When the first transition state in the aqueous oxidation of the Si-Ge bond of Si(GeH3)2(OH)-GeH3 (a cluster model of SiGe) by H2O2 with NH3 (3 further explicit waters, etchant at 1 mol/L, its parts already together, multistep oxidation; at this point: Si-O forms) is calculated with ωB97M-V/SMD//B3LYP-D4, the Si-Ge Wiberg bond order (bond to the leaving group) is 0.93, the intrinsic atomic orbital charge on the central Si is 0.69 e, the intrinsic atomic orbital charge on the leaving Ge is 0.18 e and the Si-O Wiberg bond order (forming bond) is 0.15.
We ran ωB97M-V/SMD//B3LYP-D4 on SiGe cluster Si(OH)F₂-GeH₃, first transition state of aqueous Si-Ge bond oxidation by H₂O₂ (3 further explicit waters, etchant at 1 mol/L, multistep oxidation; at this point: Si-O forms and H transfer) and found that its Si-Ge Wiberg bond order (bond to the leaving group) is 0.86, its intrinsic atomic orbital charge on the central Si is 1.62 e, its intrinsic atomic orbital charge on the leaving Ge is 0.13 e and its Si-O Wiberg bond order (forming bond) is 0.41.